Mg2TiVWN5 [P6_3mc, no. 186] (wavelength: 633, thickness: 10) was studied in r²SCAN, where its optical reflectivity at a wavelength of 633 nm equals 26 %, its quasi-static Q_LSPR (−ε_1/ε_2) at 633 nm equals 0.00, its CIELAB L* equals 59, its a* (CIE 1976 L*a*b*) equals 1, its colour coordinate b* equals -7 and its chroma C* equals 7.
Ca4Ir6O19 [I23] (wavelength: 633, thickness: 10) was studied in r²SCAN, where its optical reflectivity at a wavelength of 633 nm equals 15 %, its quasi-static Q_LSPR (−ε_1/ε_2) at 633 nm equals 0.00, its CIELAB L* equals 39, its a* (CIE 1976 L*a*b*) equals 21, its colour coordinate b* equals -20 and its chroma C* equals 28.